Crystal; Space group; System; Method; Remark; Substitution energy [eV]
HfZrC2; R-3m; B substituting for C, 1 in 14; SevenNet-0 (machine-learned potential); -; 0.97
hexagonal As2 C1 Ca3 V1; P-6m2, no. 187; substitutional antimony on the vanadium site, 1 of 4 replaced; MACE-MPA-0 (machine-learned potential); -; -1.48
monoclinic Pb2ZrTiO6 (PZT 50/50); Pm, no. 6; substitutional fluorine on the oxygen site (next to 1 Zr), 1 of 18 replaced; PBE; -; -0.17
trigonal Mo3 N4 W1; P-3m1, no. 164; substitutional carbon on the nitrogen site (next to 6 Mo), 1 of 16 replaced; SevenNet-l3i5 (machine-learned potential); -; 0.32
tetragonal In1 K1 Te2; I4/mcm, no. 140; substitutional cadmium on the indium site, 1 of 8 replaced; PBEsol; -; 0.85
CuInSSe; P3m1; Zr substituting for In, 1 in 9; SevenNet-0 (machine-learned potential); -; -1.42
monoclinic As2S3 (diarsenic trisulfide); C2/m, no. 12; substitutional selenium on the arsenic site (6-fold site), 1 of 12 replaced; rVV10; doubtful; 1.56
Bi1 Sb1 Se4 Sn1; -; substitutional cadmium on the bismuth site in a sheet, 1 of 4 replaced; MACE-MPA-0 (machine-learned potential); -; -0.06
InGa5N6; P3m1; As substituting for N (site 1 of 6), 1 in 18; SevenNet-0 (machine-learned potential); -; 3.60
rhombohedral Ge3 Hf3 N8; R3, no. 146; substitutional carbon on the nitrogen site (next to 3 Ge), 1 of 16 replaced; PBEsol; doubtful: it includes the strain energy of another functional's geometry; 2.20
rhombohedral Al7 Te10; R32, no. 155; substitutional silicon on the aluminum site (site 3 of 3), 1 of 14 replaced; PBE+D3(BJ); doubtful: it includes the strain energy of another functional's geometry; 1.63
monoclinic As1 Ga2 P1; Pm, no. 6; substitutional germanium on the arsenic site (site 1 of 3), 1 of 6 replaced; rSCAN; doubtful: it includes the strain energy of another functional's geometry; 1.52
demicheleite-(Br) (bismuth sulfide bromide); Pnma, no. 62; substitutional lead on the bismuth site, 1 of 8 replaced; MACE-MPA-0 (machine-learned potential); doubtful: it includes the strain energy of another functional's geometry; 0.08
orthorhombic Mo1 Si6 W2; C222, no. 21; substitutional niobium on the molybdenum site, 1 of 4 replaced; revTPSS; doubtful: it includes the strain energy of another functional's geometry; -0.24
tetragonal Hf1 N2 Ti1; P4/mmm, no. 123; substitutional scandium on the titanium site, 1 of 8 replaced; PET-OMAD-S (machine-learned potential); -; -0.76
Al2Se3; R3; P substituting for Se (site 2 of 4), 1 in 24; r2SCAN; -; 0.99
rhombohedral B1 In1 Sc3; R-3m, no. 166; substitutional nitrogen on the boron site, 1 of 7 replaced; PET-OMat-S (machine-learned potential); -; -4.12
trigonal Al5 Ga1 N6; P3m1, no. 156; substitutional silicon on the nitrogen site (site 5 of 6), 1 of 24 replaced; PBEsol; -; 6.56
monoclinic Nb1 O5 Ta1; Pm, no. 6; substitutional bromine on the oxygen site (next to 2 Ta), 1 of 20 replaced; PBE; doubtful: it includes the strain energy of another functional's geometry; 4.42
In6Ga2PAs7; Pm; Mg substituting for Ga (next to 3 As and 1 P), 1 in 4; MACE-MPA-0 (machine-learned potential); -; -0.31
MgCNi3; Pm-3m; S substituting for C, 1 in 8; PBE; doubtful: it includes the strain energy of another functional's geometry; -0.29
monoclinic Cd6 S5 Se1; Cm, no. 8; substitutional zinc on the cadmium site (site 1 of 6), 1 of 18 replaced; LDA; doubtful: it includes the strain energy of another functional's geometry; -0.35
lonsdaleite germanium; -; substitutional tin atom, 1 of 36 replaced; WC; doubtful: it includes the strain energy of another functional's geometry; 0.22
cubic YF3 (yttrium trifluoride); Pm-3m, no. 221; substitutional tin on the yttrium site, 1 of 8 replaced; LAK; doubtful: it includes the strain energy of another functional's geometry; 8.03